First-principles data

compound	case	method	remark	result
bulk InSb (F-43m) in which 3.12% of the antimony sites are occupied by oxygen (impurity density 4.5×10²⁰ cm⁻³)	periodic dopant array, charge state q = 0, cell fixed to the undoped r2SCAN+rVV10 lattice, no SOC	LAK on r2SCAN geometries	not checked against measurements; its carriers are neither clearly free nor bound	band velocity relative to the undoped band's (corrected for the array's band folding, conduction band, at the level that one electron per dopant would reach) 0.79; spectral weight kept by the unfolded band (conduction band, at the level that one electron per dopant would reach) 64 %; share of the band on O (conduction band, at the level that one electron per dopant would reach) 1.4 %; share of the band on the replaced atom before doping (conduction band, at the level that one electron per dopant would reach) 1.5 %
SiC (polytype 4H, P63mc) with 7.6×10²⁰ cm⁻³ of Be impurities at 1.56% occupancy of the C sublattice	neutral dopant in a periodic supercell, quasi-cubic site with 4 Si neighbors, undoped r2SCAN lattice parameters, 3m site symmetry, without SOC	TASK on r2SCAN geometries	not checked against measurements; another form is close in energy, and other methods may prefer it	band velocity relative to the undoped band's (corrected for the array's band folding, valence band, at the level that one hole per dopant would reach) 0.95; spectral weight kept by the unfolded band (valence band, at the level that one hole per dopant would reach) 77 %; share of the band on Be (valence band, at the level that one hole per dopant would reach) 0.6 %; share of the band on the replaced atom before doping (valence band, at the level that one hole per dopant would reach) 1.1 %
MgZnO2 (Pmc21) with 6.25% of the Zn sites occupied by Ga (1.3×10²¹ cm⁻³)	non-SOC calculation, ordered alloy host at its undoped r2SCAN lattice constants, periodic neutral impurity array	HSE06 on r2SCAN geometries	not checked against measurements	band velocity relative to the undoped band's (corrected for the array's band folding, at the Fermi surface) 1.03; spectral weight kept by the unfolded band (at the Fermi surface) 98 %; share of the band on Ga (at the Fermi surface) 3.7 %; share of the band on the replaced atom before doping (at the Fermi surface) 1.9 %
Sb-doped diamond (Fd-3m) with [Sb] = 1.4×10²¹ cm⁻³ (0.781 at.% on C sites)	periodically doped with neutral impurities, r2SCAN cell parameters from before doping, excluding SOC	HSE06 on r2SCAN geometries	not checked against measurements; the mass is rough, as the band is strongly mixed	band velocity relative to the undoped band's (corrected for the array's band folding, at the Fermi surface) 0.96
InN (P63mc) with S on 2.78% of the N sites (8.9×10²⁰ cm⁻³)	periodic array of neutral dopants, at the undoped r2SCAN lattice, no spin-orbit coupling	LAK on r2SCAN geometries	not checked against measurements	band velocity relative to the undoped band's (corrected for the array's band folding, at the Fermi surface) 1; spectral weight kept by the unfolded band (at the Fermi surface) 98 %; share of the band on S (at the Fermi surface) 0.9 %; share of the band on the replaced atom before doping (at the Fermi surface) 1.6 %
Zn2SnO4 (P4122) doped with 1.5×10^21 cm^-3 Ti on Sn sites (12.5% substitution)	periodically doped with neutral impurities, r2SCAN cell parameters from before doping, excluding SOC	TASK on r2SCAN geometries	not checked against measurements	band velocity relative to the undoped band's (corrected for the array's band folding, conduction band, at the level that one electron per dopant would reach) 0.95; spectral weight kept by the unfolded band (conduction band, at the level that one electron per dopant would reach) 85 %; share of the band on Ti (conduction band, at the level that one electron per dopant would reach) 9.0 %; share of the band on the replaced atom before doping (conduction band, at the level that one electron per dopant would reach) 3.1 %
bulk GaP (F-43m) in which 3.12% of the gallium sites are occupied by scandium (impurity density 7.7×10²⁰ cm⁻³)	periodically doped with neutral impurities, r2SCAN cell parameters from before doping, excluding SOC	HSE06 on r2SCAN geometries	not checked against measurements	band velocity relative to the undoped band's (corrected for the array's band folding, conduction band, at the level that one electron per dopant would reach) 0.90; spectral weight kept by the unfolded band (conduction band, at the level that one electron per dopant would reach) 67 %; share of the band on Sc (conduction band, at the level that one electron per dopant would reach) 26 %; share of the band on the replaced atom before doping (conduction band, at the level that one electron per dopant would reach) 1.9 %
Br-substituted cubic ZnS (F-43m) ([Br] = 1.6×10²¹ cm⁻³, 6.25% of S sites)	periodically doped with neutral impurities, r2SCAN cell parameters from before doping, excluding SOC	DFT-r2SCAN	not checked against measurements	band velocity relative to the undoped band's (corrected for the array's band folding, at the Fermi surface) 1.02; spectral weight kept by the unfolded band (at the Fermi surface) 91 %; share of the band on Br (at the Fermi surface) 2.0 %; share of the band on the replaced atom before doping (at the Fermi surface) 3.3 %